With HSE06, we obtain for an Al_Si center in α-Si3N4 [P31c, No. 159] (on the 6c site with 4 N neighbours at a mean 1.73 Å) (remark: not checked against measurements) a ZPL energy for electron capture by the 0 charge state of 5.40 eV, a reorganization energy for electron capture by the q = 0 defect of 0.85 eV, an average vibrational quantum for electron capture by a centre of charge 0 of 88 meV, a Huang–Rhys factor (lower bound) for electron capture in the 0 charge state of 9.6, a classical nonradiative multiphonon (NMP) barrier for electron capture in charge state 0 of 6.14 eV and a luminescence peak if a centre of charge 0 captures an electron radiatively of 4.56 eV.
Calculations on an Al_i center in sinoite (Si2ON2) with DD-RSH-CAM (remark: a lower state may be missing; this method missed its lab check on levels) yield a ZPL energy for electron capture by the +2 charge state of 4.72 eV, a reorganization energy for electron capture by the q = +2 defect of 1.69 eV, an average vibrational quantum for electron capture by a centre of charge +2 of 59 meV, a Huang–Rhys factor (lower bound) for electron capture in the +2 charge state of 28.6, a classical nonradiative multiphonon (NMP) barrier for electron capture in charge state +2 of 1.36 eV and a luminescence peak if a centre of charge +2 captures an electron radiatively of 3.03 eV.
With DD-RSH-CAM, we obtain for a H_Ge center in ordered Ge0.25Si0.75 [P-4m2, No. 115] (an ordered alloy) (remark: may be too deep; this method missed its lab check on levels) a zero-phonon line energy E_ZPL for capture of a hole by the defect with charge -1 of 0.56 eV, a lattice relaxation energy for hole capture by the -1 charge state of 0.24 eV, a mean energy of the phonons coupled to hole capture by a centre of charge -1 of 26 meV, a lower-bound Huang-Rhys factor for capture of a hole by the defect with charge -1 of 8.9, a ΔEb (classical, nonradiative hole capture, q = -1) of 0.11 eV and a luminescence band maximum for radiative capture of a hole by the defect with charge -1 of 0.32 eV.
With DD-RSH-CAM, we obtain for a Na_B center in c-BAs (remark: not converged with the cell's size) a zero-phonon line energy E_ZPL for capture of a hole by the defect with charge -1 of 1.06 eV, a lattice relaxation energy for hole capture by the -1 charge state of 0.31 eV, a mean energy of the phonons coupled to hole capture by a centre of charge -1 of 42 meV, a ΔEb (classical, nonradiative hole capture, q = -1) of 0.46 eV, a luminescence band maximum for radiative capture of a hole by the defect with charge -1 of 0.75 eV and an emission linewidth at room temperature for hole capture by the -1 charge state of 0.33 eV.
With r2SCAN+rVV10 with HSE06 band edges, we obtain for a Cr_B center in h-BN [P63/mmc, No. 194] (remark: this method missed its lab check on levels) a ZPL energy for electron capture by the +1 charge state of 3.30 eV, a reorganization energy for electron capture by the q = +1 defect of 0.54 eV, an average vibrational quantum for electron capture by a centre of charge +1 of 113 meV, a Huang–Rhys factor (lower bound) for electron capture in the +1 charge state of 4.8, a classical nonradiative multiphonon (NMP) barrier for electron capture in charge state +1 of 3.49 eV and a FWHM at room temperature of the luminescence from electron capture by a centre of charge +1 of 0.59 eV.
With r2SCAN+rVV10 with HSE06 band edges, we obtain for a Cr_i center in alpha-GeSe [Pnma, No. 62] (remark: a lower state may be missing) a ZPL energy for electron capture by the +2 charge state of 0.82 eV.
Calculations on a Ti_i center in tetragonal HfO2 with HSE06 (remark: a lower state may be missing; this method missed its lab check on levels) yield a zero-phonon line energy E_ZPL for capture of a hole by the defect with charge +3 of 3.34 eV, a lattice relaxation energy for hole capture by the +3 charge state of 1.18 eV, a mean energy of the phonons coupled to hole capture by a centre of charge +3 of 63 meV, a ΔEb (classical, nonradiative hole capture, q = +3) of 0.98 eV, a luminescence band maximum for radiative capture of a hole by the defect with charge +3 of 2.15 eV and an emission linewidth at room temperature for hole capture by the +3 charge state of 0.70 eV.
With HSE06, we obtain for a Ti_i center in sapphire (Al2O3) (remark: a lower state may be missing; the guest may have taken a host atom's site; this method missed its lab check on levels) a zero-phonon line energy E_ZPL for capture of a hole by the defect with charge +2 of 4.99 eV, a lattice relaxation energy for hole capture by the +2 charge state of 2.19 eV, a luminescence band maximum for radiative capture of a hole by the defect with charge +2 of 2.80 eV and an emission linewidth at room temperature for hole capture by the +2 charge state of 0.96 eV.
With HSE06, we obtain for Zr on Ga's site in GaAl7N8 [Cm] (an ordered alloy) (remark: a lower state may be missing; this method missed its lab check on levels) a zero-phonon line energy E_ZPL for capture of a hole by the defect with charge 0 of 4.55 eV, a lattice relaxation energy for hole capture by the 0 charge state of 0.81 eV, a mean energy of the phonons coupled to hole capture by a centre of charge 0 of 79 meV, a lower-bound Huang-Rhys factor for capture of a hole by the defect with charge 0 of 10.2, a ΔEb (classical, nonradiative hole capture, q = 0) of 4.33 eV and a luminescence band maximum for radiative capture of a hole by the defect with charge 0 of 3.74 eV.
Calculations on interstitial Na in monoclinic ZrO2 [P21/c] with DD-RSH-CAM (remark: a lower state may be missing; this method missed its lab check on levels) yield a zero-phonon line energy E_ZPL for capture of a hole by the defect with charge 0 of 5.71 eV, a lattice relaxation energy for hole capture by the 0 charge state of 0.82 eV, a mean energy of the phonons coupled to hole capture by a centre of charge 0 of 71 meV, a lower-bound Huang-Rhys factor for capture of a hole by the defect with charge 0 of 11.6, a ΔEb (classical, nonradiative hole capture, q = 0) of 7.32 eV and a luminescence band maximum for radiative capture of a hole by the defect with charge 0 of 4.89 eV.
With r2SCAN with HSE06 band edges, we obtain for a H_N center in yttrium aluminum nitride (YAl3N4) [Cm, No. 8] (an ordered alloy, on the 2a site with 2 Al + 2 Y neighbours at a mean 1.99 Å) a zero-phonon line energy E_ZPL for capture of a hole by the defect with charge +1 of 2.00 eV, a lattice relaxation energy for hole capture by the +1 charge state of 0.93 eV, a mean energy of the phonons coupled to hole capture by a centre of charge +1 of 67 meV, a lower-bound Huang-Rhys factor for capture of a hole by the defect with charge +1 of 13.8, a ΔEb (classical, nonradiative hole capture, q = +1) of 0.31 eV and an emission linewidth at room temperature for hole capture by the +1 charge state of 0.64 eV.
With HSE06, we obtain for an Ir_Si center in c-Si a ZPL energy for electron capture by the +1 charge state of 0.59 eV.
With r2SCAN with HSE06 band edges, we obtain for a Cl_O center in α-BeO (remark: a charge may not be stable; this method missed its lab check on levels) a zero-phonon line energy E_ZPL for capture of a hole by the defect with charge 0 of 8.46 eV, a lattice relaxation energy for hole capture by the 0 charge state of 2.57 eV, a mean energy of the phonons coupled to hole capture by a centre of charge 0 of 103 meV, a lower-bound Huang-Rhys factor for capture of a hole by the defect with charge 0 of 24.9, a ΔEb (classical, nonradiative hole capture, q = 0) of 3.36 eV and an emission linewidth at room temperature for hole capture by the 0 charge state of 1.24 eV.
With r2SCAN with HSE06 band edges, we obtain for a Fe_Cd center in zinc-blende CdS (remark: this method missed its lab check on levels) a zero-phonon line energy E_ZPL for capture of a hole by the defect with charge 0 of 1.19 eV, a lattice relaxation energy for hole capture by the 0 charge state of 0.28 eV, a mean energy of the phonons coupled to hole capture by a centre of charge 0 of 33 meV, a lower-bound Huang-Rhys factor for capture of a hole by the defect with charge 0 of 8.4, a ΔEb (classical, nonradiative hole capture, q = 0) of 0.73 eV and an emission linewidth at room temperature for hole capture by the 0 charge state of 0.30 eV.
With HSE06, we obtain for a Sb_Se center in GeAsSe [Pnna, No. 52] (remark: not checked against measurements) a zero-phonon line energy E_ZPL for capture of a hole by the defect with charge -1 of 1.43 eV, a lattice relaxation energy for hole capture by the -1 charge state of 0.15 eV, a mean energy of the phonons coupled to hole capture by a centre of charge -1 of 25 meV, a lower-bound Huang-Rhys factor for capture of a hole by the defect with charge -1 of 6.0, a ΔEb (classical, nonradiative hole capture, q = -1) of 2.80 eV and a luminescence band maximum for radiative capture of a hole by the defect with charge -1 of 1.28 eV.
With r2SCAN+rVV10 with HSE06 band edges, we obtain for a H_i center in 2H-WS2 (remark: a charge may not be stable; not checked against measurements) a zero-phonon line energy E_ZPL for capture of a hole by the defect with charge 0 of 0.99 eV, a lattice relaxation energy for hole capture by the 0 charge state of 0.58 eV, a mean energy of the phonons coupled to hole capture by a centre of charge 0 of 58 meV, a lower-bound Huang-Rhys factor for capture of a hole by the defect with charge 0 of 10.0 and a ΔEb (classical, nonradiative hole capture, q = 0) of 0.07 eV.
With DD-RSH-CAM, we obtain for a P_Se center in cubic ZnSe (remark: a lower state may be missing; this method missed its lab check on levels) a ZPL energy for electron capture by the 0 charge state of 2.34 eV, a reorganization energy for electron capture by the q = 0 defect of 0.42 eV, an average vibrational quantum for electron capture by a centre of charge 0 of 28 meV, a Huang–Rhys factor (lower bound) for electron capture in the 0 charge state of 15.1, a classical nonradiative multiphonon (NMP) barrier for electron capture in charge state 0 of 2.17 eV and a luminescence peak if a centre of charge 0 captures an electron radiatively of 1.92 eV.
With HSE06, we obtain for a Ru_Ta center in tantalum nitride (Ta3N5) [Cmcm, No. 63] (on the 8f site with 6 N neighbours at a mean 2.09 Å) a zero-phonon line energy E_ZPL for capture of a hole by the defect with charge -1 of 1.23 eV, a lattice relaxation energy for hole capture by the -1 charge state of 0.48 eV, a mean energy of the phonons coupled to hole capture by a centre of charge -1 of 71 meV, a lower-bound Huang-Rhys factor for capture of a hole by the defect with charge -1 of 6.8, a ΔEb (classical, nonradiative hole capture, q = -1) of 0.29 eV and a luminescence band maximum for radiative capture of a hole by the defect with charge -1 of 0.74 eV.
Calculations on a W_Te center in α-TeO2 [P41212, No. 92] with r2SCAN with HSE06 band edges yield a zero-phonon line energy E_ZPL for capture of a hole by the defect with charge +1 of 2.14 eV, a lattice relaxation energy for hole capture by the +1 charge state of 1.40 eV and an emission linewidth at room temperature for hole capture by the +1 charge state of 0.67 eV.
Calculations on a N_F center in rhombohedral AlF3 with HSE06 yield a zero-phonon line energy E_ZPL for capture of a hole by the defect with charge -1 of 7.04 eV, a lattice relaxation energy for hole capture by the -1 charge state of 1.78 eV, a mean energy of the phonons coupled to hole capture by a centre of charge -1 of 72 meV, a lower-bound Huang-Rhys factor for capture of a hole by the defect with charge -1 of 24.8, a ΔEb (classical, nonradiative hole capture, q = -1) of 3.88 eV and a luminescence band maximum for radiative capture of a hole by the defect with charge -1 of 5.26 eV.
With DD-RSH-CAM, we obtain for an As_i center in ordered Sc0.125Al0.875N [Cm, No. 8] (an ordered alloy) (remark: a lower state may be missing; this method missed its lab check on levels) a ZPL energy for electron capture by the +1 charge state of 3.28 eV, a reorganization energy for electron capture by the q = +1 defect of 0.74 eV, an average vibrational quantum for electron capture by a centre of charge +1 of 85 meV, a Huang–Rhys factor (lower bound) for electron capture in the +1 charge state of 8.7, a classical nonradiative multiphonon (NMP) barrier for electron capture in charge state +1 of 2.17 eV and a luminescence peak if a centre of charge +1 captures an electron radiatively of 2.54 eV.
Calculations on a H_i center in trigonal Te with HSE06 (remark: an unsure finite-size correction; a charge may not be stable; this method missed its lab check on levels) yield a zero-phonon line energy E_ZPL for capture of a hole by the defect with charge 0 of 0.56 eV and a lattice relaxation energy for hole capture by the 0 charge state of 0.38 eV.
With HSE06, we obtain for a Mn_Al center in ordered In0.125Al0.875N [Cm, No. 8] (an ordered alloy, on the 4b site with 4 N neighbours at a mean 1.90 Å) (remark: this method missed its lab check on levels) a ZPL energy for electron capture by the 0 charge state of 2.35 eV, a reorganization energy for electron capture by the q = 0 defect of 0.82 eV, an average vibrational quantum for electron capture by a centre of charge 0 of 84 meV, a Huang–Rhys factor (lower bound) for electron capture in the 0 charge state of 9.7, a classical nonradiative multiphonon (NMP) barrier for electron capture in charge state 0 of 0.72 eV and a luminescence peak if a centre of charge 0 captures an electron radiatively of 1.54 eV.
Calculations on interstitial Co in wurtzite CdSe [P63mc] with HSE06 (remark: a lower state may be missing; this method missed its lab check on levels) yield a ZPL energy for electron capture by the +2 charge state of 0.85 eV, a reorganization energy for electron capture by the q = +2 defect of 0.32 eV, a luminescence peak if a centre of charge +2 captures an electron radiatively of 0.53 eV and a FWHM at room temperature of the luminescence from electron capture by a centre of charge +2 of 0.31 eV.
With HSE06, we obtain for an erbium-for-tin substitution in tetragonal rutile tin dioxide (remark: a lower state may be missing; not checked against measurements) a ZPL energy for electron capture by the 0 charge state of 2.36 eV, a reorganization energy for electron capture by the q = 0 defect of 1.20 eV, an average vibrational quantum for electron capture by a centre of charge 0 of 47 meV, a Huang–Rhys factor (lower bound) for electron capture in the 0 charge state of 25.5, a classical nonradiative multiphonon (NMP) barrier for electron capture in charge state 0 of 0.28 eV and a luminescence peak if a centre of charge 0 captures an electron radiatively of 1.17 eV.
Calculations on a Ga_Ta center in ferroelectric TaLiO3 with r2SCAN with HSE06 band edges yield a ZPL energy for electron capture by the +3 charge state of 4.04 eV, a reorganization energy for electron capture by the q = +3 defect of 1.67 eV and a FWHM at room temperature of the luminescence from electron capture by a centre of charge +3 of 0.88 eV.
Calculations on an Ar_i center in wurtzite ZnO [P63mc, No. 186] with DD-RSH-CAM (remark: a lower state may be missing; the carriers may be the host's own; this method missed its lab check on levels) yield a ZPL energy for electron capture by the +1 charge state of 2.21 eV, a reorganization energy for electron capture by the q = +1 defect of 1.25 eV, an average vibrational quantum for electron capture by a centre of charge +1 of 54 meV, a Huang–Rhys factor (lower bound) for electron capture in the +1 charge state of 23.0, a classical nonradiative multiphonon (NMP) barrier for electron capture in charge state +1 of 0.18 eV and a luminescence peak if a centre of charge +1 captures an electron radiatively of 0.96 eV.
With DD-RSH-CAM, we obtain for an As_F center in sellaite (MgF2) a ZPL energy for electron capture by the +3 charge state of 7.53 eV, a reorganization energy for electron capture by the q = +3 defect of 1.82 eV, a luminescence peak if a centre of charge +3 captures an electron radiatively of 5.72 eV and a FWHM at room temperature of the luminescence from electron capture by a centre of charge +3 of 0.85 eV.
With r2SCAN with HSE06 band edges, we obtain for a Cu_i center in FeSi-type RuSi [P213, No. 198] (remark: an unsure finite-size correction; a lower state may be missing; this method missed its lab check on levels) a zero-phonon line energy E_ZPL for capture of a hole by the defect with charge 0 of 0.49 eV, a lattice relaxation energy for hole capture by the 0 charge state of 0.05 eV and an emission linewidth at room temperature for hole capture by the 0 charge state of 0.12 eV.
Calculations on a Mo_i center in B-Ta2O5 with r2SCAN with HSE06 band edges (remark: a lower state may be missing; an unsure finite-size correction) yield a ZPL energy for electron capture by the +5 charge state of 2.42 eV, a reorganization energy for electron capture by the q = +5 defect of 0.93 eV, an average vibrational quantum for electron capture by a centre of charge +5 of 69 meV, a Huang–Rhys factor (lower bound) for electron capture in the +5 charge state of 13.5, a classical nonradiative multiphonon (NMP) barrier for electron capture in charge state +5 of 0.60 eV and a FWHM at room temperature of the luminescence from electron capture by a centre of charge +5 of 0.64 eV.
With r2SCAN with HSE06 band edges, we obtain for Au on Al's site in wurtzite AlN [P63mc] a zero-phonon line energy E_ZPL for capture of a hole by the defect with charge -2 of 2.97 eV, a lattice relaxation energy for hole capture by the -2 charge state of 0.55 eV, a mean energy of the phonons coupled to hole capture by a centre of charge -2 of 70 meV, a ΔEb (classical, nonradiative hole capture, q = -2) of 2.66 eV and an emission linewidth at room temperature for hole capture by the -2 charge state of 0.49 eV.
With HSE06, we obtain for a vanadium-for-silicon substitution in low quartz (SiO2) (remark: this method missed its lab check on levels) a zero-phonon line energy E_ZPL for capture of a hole by the defect with charge -1 of 4.87 eV, a lattice relaxation energy for hole capture by the -1 charge state of 1.19 eV, a mean energy of the phonons coupled to hole capture by a centre of charge -1 of 111 meV, a lower-bound Huang-Rhys factor for capture of a hole by the defect with charge -1 of 10.6, a ΔEb (classical, nonradiative hole capture, q = -1) of 2.86 eV and a luminescence band maximum for radiative capture of a hole by the defect with charge -1 of 3.68 eV.